DFT results

crystal  symmetry  case  theory  remark  net magnetic moment of the simulation cell (spin only) [μB]  highest spin magnetic moment among all atomic sites [μB]
Y2Sc3Al2N7  R3m  Si substituting for N (site 2 of 7), 4.76% Si  PBEsol  doubtful  0.227  0.047
ordered In₀.₅Ga₀.₅S  P6̄m2  substitutional Mg impurity at the In site (Mg_In), 1-in-8 replacement  revPBE+D3(BJ)  doubtful: the moment doesn't fit the electron count, so bands are partly filled on this k-mesh  0.555  0.090
copper chromium disulfide  R3m  substitutional Br impurity at the S site (Br_S) (6-fold site), 1-in-14 replacement  PBE  doubtful: the moment doesn't fit the electron count, so bands are partly filled on this k-mesh  21.51  2.968
NaReO4  C2/c  neutral Na vacancy, 24-atom cell  LDA  -  0.928  0.051
Ba₂PCl  R3̄m  neutral P-on-Cl antisite (P_Cl), supercell size: 28 atoms  PBEsol+D3  -  2  0.596
tungsten sulfoselenide  C2/m  substitutional Sb impurity at the Se site (Sb_Se) (site 1 of 2), 1-in-8 replacement  r2SCAN+D3(BJ)  doubtful: the moment doesn't fit the electron count, so bands are partly filled on this k-mesh  0.864  0.103
Sn₂Ge₅Si₅  P3m1  neutral Ge vacancy (V_Ge) (site 1 of 5), supercell size: 36 atoms  PBE  doubtful: the moment doesn't fit the electron count, so bands are partly filled on this k-mesh  0.758  0.062
LiAgCl2  R-3m  neutral Ag vacancy, 28-atom cell  PBEsol  doubtful  0.310  0.024
WVO4  P-6m2  As substituting for O (next to 3 W), 1 in 16  HSEsol  -  3.874  0.895
TaLi₂SbO₆  R3  neutral Sb vacancy (V_Sb), supercell size: 40 atoms  LDA  -  4.999  0.585
WMoSe4  C2/m  V substituting for Mo, 1 in 4  PBE+D3(BJ)  doubtful: the moment doesn't fit the electron count, so bands are partly filled on this k-mesh  0.656  0.256
CsMnSb  P4/nmm  Bi substituting for Sb, 1 in 8  PBEsol  -  0.000  3.798
cesium tetrachloropalladate(II)  P4/mmm  neutral Cs vacancy (V_Cs), supercell size: 28 atoms  PBEsol  -  0.999  0.138
InScY₂N₄  Pmmm  substitutional Si impurity at the N site (Si_N) (next to 2 In, 2 Sc and 2 Y), 1-in-16 replacement  PBE  doubtful  0.333  0.076
ZrHf₂Se₆  C2/m  substitutional Bi impurity at the Se site (Bi_Se) (next to 3 Hf), 1-in-36 replacement  PBE+D3(BJ)  doubtful: the moment doesn't fit the electron count, so bands are partly filled on this k-mesh  0.727  0.142
GaAl5N6  P31m  C substituting for N (site 2 of 3), 5.56% C  AM05  -  1  0.498